Formula & Case & Theory & Hf 5d character of the added electron's orbital in the geometry-optimised anion [%] & C 2p character of the added electron's orbital in the geometry-optimised anion [%] & Hf 6s character of the added electron's orbital in the geometry-optimised anion [%] & r_rms (added-electron orbital, anion at its optimized geometry) [Å] \\
\hline
gaseous HfCp2Br & name: bromobis(cyclopentadienyl)hafnium & ωB97M-V//ωB97X-D3(BJ) & 57 & 28 & 10 & 2.1 \\